tetragonal HfO2 (P42/nmc) whose cation sites are 3.12% La and 3.12% Gd and whose O sites are 1.56% vacant for charge compensation, fully relaxed Hf30LaGdO63 supercell, one special quasi-random structure / r2SCAN+rVV10 (remark: not checked against measurements; the tetragonal cell is distorted, and is tetragonal only on average) / pseudocubic short-axis length 5.093 Å / intermediate-length cell edge in the pseudocubic setting 5.095 Å / longest pseudocubic axis 5.172 Å
amorphous mixed oxide of indium, gallium and zinc in the atomic proportions 3:2:1, Ga atom (bonded to 4 O; 2.91 Å from the defect) at an O vacancy holding one H (charge +1; as H on metal; the missing O was bonded to 2 In and 1 Zn; nearest metals In at 1.9 Å, Zn at 2.3 Å, In at 2.6 Å, Ga at 2.9 Å and Ga at 3.3 Å) / HSE06 on r2SCAN geometries (remark: such values missed their lab check; a learned potential made the glass; includes a lasting rearrangement of the glass) / ⁷¹Ga NMR quadrupolar coupling parameter C_Q -18.6 MHz
amorphous Al2O3 with 7.2 OH/nm², reaction C2H5S2* + H* → ethanedithiol at a full inhibitor layer of 1,2-ethanedithiol (bound by ethanedithiol + OH* → C2H5S2* + H2O; 2.7 per nm²), 1.11 nm² periodic slab model / transition-state theory on ωB97M-V//r2SCAN+rVV10 (remark: r2SCAN+rVV10 missed its lab check on layers' densities and losses; one patch of a glass that a learned potential made; the reference surface relaxed to a lower form; the slab has a lower form) / kB T² d ln k_fwd/dT at 250 °C 0.35 eV / common logarithm of the forward-reaction rate coefficient in s⁻¹ at 250 °C 9.8 / log10 of the back-reaction rate constant in s⁻¹ at 250 °C 9.0 / EA (Arrhenius) for volatile product desorption at 250 °C 1.06 eV / decadic logarithm of the rate constant for release of the gaseous product from the surface in s⁻¹ at 250 °C 7.4
a single H adatom on Ru(0001) / transition-state theory on PBEsol with r2SCAN+rVV10's prefactor (remark: the same calculation in r2SCAN+rVV10 missed its lab check on barriers; only a scale, as the barrier is under 3 kT) / single-path hopping rate in the most favorable direction at 400 °C 1.2e+12 s⁻¹
O⁻ + ReF4⁺ ion-pair channel of gas-phase ReOF4 under electron impact / ωB97M-V//ωB97X-D3(BJ) (remark: not checked against measurements) / thermochemical reaction threshold ΔE(0 K) 14.40 eV
180° polarization domain wall on (11-20) in wurtzite-structure Al0.958La0.042N, armchair inversion domain wall, one random 240-site supercell / HSE06 on r2SCAN+rVV10 geometries (remark: not checked against measurements) / DW energy 258 mJ/m² / average barrier to domain-wall displacement by one step with the wall constrained to stay planar 282 mJ/m²
ruthenium monoaluminide [Pm-3m, No. 221], unsupported (111) film with a thickness of 1.12 nm, made, 13 atomic planes thick, aluminum outermost on each side / RPBE on rescaled r2SCAN geometries (remark: not checked against measurements) / energy per atom relative to the bulk crystal at 0 K (excess atoms referenced to Al metal) 0.258 eV/atom / E_excess/A_nominal at 0 K (surplus atoms vs. metallic Al) 1.70 J m⁻²
fluorinated monoclinic HfO2(-111), with 18.3 F per nm², reaction HfI* + 3 F* → Hf vacancy + HfF3I(g) at a top Hf atom (originally bonded to already come out onto the surface, 6.3 Å from its site, and has 6 F), in a rebuilt form of the surface, 1.31 nm² cell / RPBE//r2SCAN+rVV10 (remark: not checked against measurements; the surface has many rebuilt forms, and lower ones may exist; the surface is metastable, as it has a lower form) / ΔE_des of the etch product 0.64 eV
lead-doped HfO2 in the polar Pca2_1 phase, Pb on 3.12% of cation sites with compensating V_O on 1.56% of O sites, stress-free, single Hf31PbO63 special quasirandom structure, collective polarization reversal through the nonpolar tetragonal intermediate / HSE06 on r2SCAN+rVV10 geometries (remark: not checked against measurements; the tetragonal structure is no minimum here, so the path may pass by others) / ΔEsw (switching barrier) 78.1 meV per formula unit
SiHCH3* ⟶ CH3* + SiH* dissociation on the mixed Ru/Si-terminated (110) facet of RuSi (CsCl type) / r2SCAN+rVV10//rev-vdW-DF2 (remark: not checked against measurements) / ΔE of reaction with adsorbates at infinite separation 0.99 eV
interstitial O2 molecule in 1:3:2 amorphous In-Ga-Zn oxide (ratio In:Ga:Zn), void-adjacent site where it sits as triplet O2 in charge state 0, neither O bonded to a metal / HISS (remark: a learned potential made the glass; not checked against measurements, and a related check on crystals missed; one site in one model) / E_CBM - E(0/2-) 1.46 eV / E_CBM - E(0/-) 1.51 eV / E_CBM - E(-/2-) 1.40 eV
carborundum [P6_3mc, No. 186], Si-site Ni impurity at the basal 90° Shockley partial dislocation with C core, 4H polytype, Burgers vector 1/3⟨1-100⟩, line along ⟨11-20⟩, glide plane (0001), core structure: glide set, with the double-period reconstruction, one defect per 12.3 Å of line / DFT (r2SCAN) / shortest bond length of Ni at the dislocation core in the -1 charge state 1.89 Å / Loewdin partial charge of the nickel atom at the dislocation core, for overall defect charge -1 0.99 e / Hirshfeld magnetic moment of Ni at the dislocation core in charge state -1 0.73 μB / separation between the most favourable binding site and the centre of the dislocation core in charge state -1 0.6 Å / Voronoi excess volume, before segregation, of its most favourable core site at charge -1 5.9 %